Si0.5Ge0.5(100)-2×1 with one H saturating the dangling bond of each dimer atom, etch step (*Si)GeH3 → *SiH + GeH2(g) (GeH2 leaving; once the site has reacted with 2 H2), at the Ge initially coordinated to three H (1.53, 1.53, 1.54 Å) and one Si (2.39 Å), cleavage of its 1.53 and 2.39 Å bonds, 1.22 nm² surface cell by r²SCAN+rVV10 (remark: one random arrangement of the alloy; the saddle covers only part of the step) => difference in outward supercell dipole between the transition state and the starting surface (TS minus surface) 0.00 e Å, Hirshfeld (stockholder) charge of the reacting silicon atom in the activated complex 0.06 e, Hirshfeld (stockholder) charge of the reacting germanium atom in the activated complex 0.12 e, Hirshfeld (stockholder) charge of the reacting hydrogen atom in the activated complex -0.05 e
α-cristobalite SiO2(101) at a single-silanol coverage of 4.9 groups/nm², etch step (*O)3Si(CH3) + HF(g) + H2O(g) → (*O)2SiF(CH3) + *OH + H2O(g) (HF breaking the Si-O back bond, with H2O as the proton's relay), A_cell = 1.63 nm² by r²SCAN+rVV10 => dipole moment change Δμ_z per cell (z pointing out of the surface, after minus before the step, any volatile product removed) 0.13 e Å
Si(100)-(2×1), with one F on each dimer atom, etch step (*Si)2(*SiF)SiF + HF(g) → (*Si)2SiF2 + *SiHF (HF breaking the Si-Si dimer bond; doped with As; As in place of a subsurface Si, two bonds from the site), 1.18 nm² cell by r²SCAN+rVV10 (remark: a state is metallic, and so sensitive to the k-mesh) => difference in outward supercell dipole between the transition state and the starting surface (TS minus surface) 0.18 e Å, Hirshfeld (stockholder) charge of the reacting fluorine atom in the activated complex -0.05 e, Hirshfeld (stockholder) charge of the reacting hydrogen atom in the activated complex 0.12 e